compound & symmetry & functional & result \\
\hline
Ba2Cu3ScO6 & P4/mmm & r²SCAN+U & volume per atom 14 Å³/atom \\
HfZr5Rh6 & C2/m & DFT (r2SCAN) & imaginary part of the interband dielectric function at 3 eV 16; imaginary part of the interband dielectric function at 5 eV 15 \\
PtCu5Zn6 & Immm & DFT (r2SCAN) & spectral extent of optical hyperbolicity 0.00 eV; mean interband ε″ (800–2500 nm) 40 \\
YPt2B2 & C2/c & DFT (r2SCAN) & main component Vzz of the EFG tensor at Y 7.33 ×10²¹ V/m²; Y quadrupolar asymmetry parameter ηQ 0.30; main component Vzz of the EFG tensor at B 0.99 ×10²¹ V/m²; B quadrupolar asymmetry parameter ηQ 0.50; magnitude of e²qQ/h at the B site 0.971 MHz; frequency of the uppermost B NQR line 0.505 MHz \\
Cs4AsBr & C2/c & r²SCAN + SOC & VB spin splitting 0.00 meV; valence-band spin-splitting coefficient α 0.00 eV Å; spin-orbit-induced spin splitting in the conduction band 0.00 meV; k-linear conduction-band spin-splitting coefficient 0.00 eV Å \\
Pd6ZnAl3 & P2_1/m & DFT (r2SCAN) & volume per atom 14 Å³/atom \\
C12H20CoN2O12 & P-1 & r²SCAN+U+rVV10 & C 2p orbital occupancy per atom 2.6; occupied C 2p band center relative to the valence band maximum -5.50 eV; O 2p orbital occupancy per atom 4.9; occupied O 2p band center relative to the valence band maximum -3.92 eV \\
LaMgAuTe3 & P21/m & r²SCAN shifted to the HSE06 gap + SOC & refractive index at 589 nm nearly normal to the bc plane 3.89; n (E ∥ b, λ = 589 nm) 4.02; index of refraction at 589 nm for light polarized 8° from the c-axis 4.23 \\
ZrCrAs2 & P-3m1 & DFT (r2SCAN) & free-carrier plasma frequency 3.05 eV; RMS Fermi velocity 4.20 ×10⁵ m/s; ρλ 23.5 ×10⁻¹⁶ Ω m²; minimum plasma frequency 2.13 eV; maximum plasma frequency 3.42 eV; product of resistivity and electron mean free path along the most favourable axis 18.1 ×10⁻¹⁶ Ω m² \\
Cs2TlMnCl6 & Fm-3m & r²SCAN+U+rVV10 & shortest Mn–Cl bond length 2.47 angstrom; shortest Tl–Cl bond length 2.82 angstrom; shortest Cs–Cl bond length 3.74 angstrom \\
Cs2FeCl5 & P2_1/c & r²SCAN+U+rVV10 & Cs 5p orbital occupancy per atom 6.0; occupied Cs 5p band center relative to the valence band maximum -6.39 eV; Fe 3d orbital occupancy per atom 5.8; occupied Fe 3d band center relative to the valence band maximum -6.11 eV; Cl 3p orbital occupancy per atom 5.6; occupied Cl 3p band center relative to the valence band maximum -1.92 eV \\
PbBi6PtI12 & R-3 & r²SCAN+rVV10 & ΔEf -0.5 eV/atom \\